DFT results

Compound & Symmetry & Functional & Remark & net spin moment [μB/atom] \\
\hline
Rb3Al2(PO4)3 & Cmc21 & DFT (r2SCAN) & - & 0.00 \\
Hg9O6Br2 & P-1 & r2SCAN+D4 & - & 0.00 \\
U4As3 & I-43d & DFT (PBE) & - & 1.53 \\
CaAu2Be2 & I4/mmm & DFT (r2SCAN) & - & 0.00 \\
Hf2TaNi4 & I4/mmm & DFT (r2SCAN) & - & 0.00 \\
BeTiN2 & Pna21 & DFT (PBE) & - & 0.00 \\
CsMnCl4 & R-3 & DFT (PBE) & - & 0.67 \\
BaMgSi & P21/m & DFT (r2SCAN) & - & 0.00 \\
NaMgFeF6 & Pmma & r2SCAN+U & - & 0.00 \\
Mn3GaH & P4mm & DFT (PBE) & - & 0.00 \\
NiMnMoO6 & P312 & r2SCAN+U & - & 0.11 \\
SiB2O5 & Cc & DFT (r2SCAN) & - & 0.00 \\
lutetium mononitride & Fm-3m & DFT (PBE) & - & 0.00 \\
barium iodate & Fdd2 & DFT (PBE) & - & 0.00 \\
NbMoCl7 & C2/m & r2SCAN+U+rVV10 & - & 0.00 \\
Cu2FeO3 & Cmc21 & DFT (r2SCAN) & - & 0.00 \\
CePd2Al3 & P6/mmm & DFT (r2SCAN) & - & 0.00 \\
Cs2Mo3AsS2 & Amm2 & DFT (PBEsol) & - & 0.00 \\
Sc4MgH6 & I4/mmm & DFT (r2SCAN) & - & 0.00 \\
MoSi2-type OsAl2 & - & r2SCAN+rVV10 & - & 0.00 \\
MgNi3B2 & P6/mmm & DFT (r2SCAN) & - & 0.00 \\
Ba3FeNbO7 & I4mm & DFT (r2SCAN) & - & 0.00 \\
K2FeF5 & C2/m & DFT (PBE) & - & 0.00 \\
EuAs2O4 & Aea2 & DFT (r2SCAN) & the magnetic order is undecided & 0.00 \\